CrNi3 [R-3m] by DFT-PBE → net magnetic moment μ 0.28 μB per atom